First-principles data

| crystal | system | theory | shortest bond from adsorbate N to surface Rh [Å] | N-H bond length within the adsorbate [Å] | N-N bond length within the adsorbate [Å] |
|---|---|---|---|---|---|
| NH₂NH adsorbed on the Rh(111) surface precovered with 3.0 × 10^14 PF₃/cm² | 1.01 nm² surface supercell | rev-vdW-DF2 | 2.07 | 1.03 | 1.45 |